Within RPBE, the (001) surface of Ag2InGaTe2Se2 (C2) (remark: relaxed again to a volume 10% larger than its try's) is found to have an adsorption energy of C by RPBE of 4.29 eV.

Cu2CdSnSeS3 (Cm) (elements: metals) was studied in r2SCAN, where its energy of the cheapest swap of two unlike atoms equals 0.24 eV.

Within HSE06, Mg2SnSiN4 (I-42m) is found to have an energy of formation of -0.73 eV/atom.

The (100) surface of Co3Sn7 (Im-3m) was studied in PET-MAD, on structures that it relaxed and DFT didn't (remark: on (100), nearest to Co and Sn), where its barrier to splitting gaseous H2 by a learned potential, which relaxed the structures equals 0.55 eV, its barrier to splitting adsorbed H2 by a learned potential, which relaxed the structures equals 1.40 eV, its transition-state energy for splitting H2 by a learned potential, which relaxed the structures equals 0.55 eV and its energy of H2's fragments side by side by a learned potential, which relaxed the structures equals 0.15 eV.

The (111) surface of DyNiSi2 (Cmcm) (no spin) was studied in r2SCAN, where its surface energy equals 1.61 J/m2.

Ruddlesden-Popper Sr2TiO4 (I4/mmm) was studied in r2SCAN+U, where its bulk modulus equals 139 GPa.

Within r2SCAN+DMFT at 600 K with a fixed double counting, ScCoGe2 (Pbam) (double counting: fixed, kelvin: 600) is found to have a magnetic ions' share of the states at the poorer edge of the gap by DMFT, taken as 0 if there is no gap or a wide band sets it of 0.00 %.

Within r2SCAN, the (010) surface of Ba4Ti3O10 (Fmm2) is found to have a surface energy of 0.42 J/m2.

Tb2Pd5Ge2 (C2/m) was studied in r2SCAN, where its volume equals 18.1 Å³/atom.

Within r2SCAN, Ba5Ru2O10 (P63/mmc) is found to have a largest atomic moment of 1.43 μB, a magnetisation of 0.00 T and a lead of parallel spins over the best other order of -43 meV per magnetic atom.

Zr3C2N (P-3m1) was studied in LDA, where its net moment equals 0.00 μB/atom.

A neutral N vacancy in Ti3PtN (R-3c) (N-rich) was studied in r2SCAN, where its defect formation energy equals 4.76 eV.

Within r2SCAN, CdAl4As4S (Cm) is found to have a density of 3.96 g/cm³, an energy above competing phases of -8 meV/atom and a cohesive energy of 3.66 eV/atom.

The (001) surface of CaY2S4 (Pnma) was studied in r2SCAN, where its surface energy equals 0.49 J/m2.

Within r2SCAN, the (11-20) surface of Sc4Pd3In (R-3m) is found to have a surface energy of 1.18 J/m2.

Within the study of doping limits (r2SCAN, against HSE06's band edges), Sr2HfO4 (Pbam) is found to have a p-type doping limit above the valence-band top of 0.91 eV, a n-type doping limit below the conduction-band bottom of 0.14 eV and a lower doping limit of 0.14 eV.

Within r2SCAN, a neutral Mg vacancy in Mg2CdSe3 (Cmc21) is found to have a change of the net moment by a vacancy of 0.00 μB.

The (112) surface of kesterite-type Ag2ZnGeS4 was studied in r2SCAN+rVV10, where its surface energy equals 0.69 J/m2.

Within an optimally tuned hybrid (PBE-based, with a spin-orbit correction), orthorhombic Y2TiO5 is found to have a theoretical excess of the least direct gap over the band gap, by the optimally tuned hybrid of 0.13 eV.

Within HSE06, NdSc3Hf4O14 (R-3m) (remark: 4f levels left out) is found to have a theoretical least direct gap of 4.15 eV.

The (001) surface of K2Nb3Br9 (C2/m) was studied in r2SCAN+rVV10, where its surface energy equals 0.16 J/m2.

Ag2InGaSe4 (I-4) was studied in HSE06+D3, where its volume equals 25.4 Å³/atom.

Within r2SCAN, Mg2Mn3O8 (C2/m) is found to have an energy of a vacancy of O in a face of 3.49 eV.

The (100) surface of Zn2Sn3O8 (C2/m) was studied in r2SCAN, where its surface energy equals 0.37 J/m2.

Within r2SCAN, the (110) surface of HfOsAs (F-43m) is found to have a work function of 3.75 eV.

The (01-18) surface of Hf3TiN4 (R-3m) was studied in r2SCAN (remark: on (01−18), nearest to Hf and N), where its barrier to splitting adsorbed H2O in r2SCAN equals 0.19 eV, its energy of H2O's fragments side by side in r2SCAN equals -1.21 eV and its transition-state energy for splitting H2O in r2SCAN equals -0.582 eV.

CaAu2Cd5 (Immm) was studied in r2SCAN, where its energy of formation equals -0.34 eV/atom.

A neutral missing O atom in high-barium disilicate was studied in r2SCAN, where its change of the net moment by a vacancy equals 0.00 μB.

LuRhGe2 (Immm) was studied in r2SCAN+rVV10, where its elongation of the equilibrium shape equals 1.13, its flatness of the equilibrium shape equals 1.07, its share of the equilibrium shape on its main form of face equals 20 %, its mean surface energy of the equilibrium shape equals 1.58 J/m², its formation energy of a 5 nm particle equals -0.609 eV per atom and its sphericity of the equilibrium shape equals 0.95.

Within r2SCAN+rVV10, YAgSe2 (P212121) (remark: with most of the surface rearranged) is found to have an elongation of the equilibrium shape of 1.01, a flatness of the equilibrium shape of 1.01, a share of the equilibrium shape on its main form of face of 17 %, a mean surface energy of the equilibrium shape of 0.71 J/m², a formation energy of a 5 nm particle of -1.281 eV per atom and a sphericity of the equilibrium shape of 0.96.

CuAl2-type iron digermanide was studied in PBEsol, where its volume equals 13.7 Å³/atom.

Within r2SCAN, a neutral missing O atom in Zn2SiO4 (zinc orthosilicate) (R-3) (O-rich) is found to have a defect formation energy of 5.11 eV.